At the HSE06 on r²SCAN+rVV10 geometries level, rutile TiO₂ with 1 Ti replaced by Pb and 2 O by F in a supercell of 16 formula units (lowest arrangement found, stress-free, space group C2) (remark: not checked against measurements; the rutile cell can't hold a distortion that may lower it) shows a calculated band-gap energy of 1.82 eV.